First-principles data

TaNi2In in Fm-3m by DFT (LDA) => bulk modulus 213 GPa
Bi2Sb2SeSTe4 in P2/m by PET-OMat-S+D3(BJ) (machine-learned potential) => bulk modulus 35 GPa
Zn2CdSe2Te in Cmc21 by DFT-PBEsol => bulk modulus 55 GPa
Au2AgZn in R-3m by DFT-PBEsol => bulk modulus 142 GPa
LiSr2AuO4 in P4/mmm by DFT-PBEsol => bulk modulus 97 GPa
Mg2Cd2Hg2Te5S in C2 by DFT-r2SCAN => bulk modulus 42 GPa
SrHfIr2Al in I-4m2 by DFT-PBEsol => bulk modulus 125 GPa
SrCaAuZn in Amm2 by DFT-PBEsol => bulk modulus 38 GPa
In2Al2PBi3 in P3m1 by SOGGA => bulk modulus 46 GPa
Ni3PdO4 in Fmmm by DFT-r2SCAN => bulk modulus 205 GPa
Zn2CdHgS4 in P-42m by DFT-PBEsol => bulk modulus 69 GPa
KNa2P in Pmmn by PET-OMAD-S (machine-learned potential) => bulk modulus 18 GPa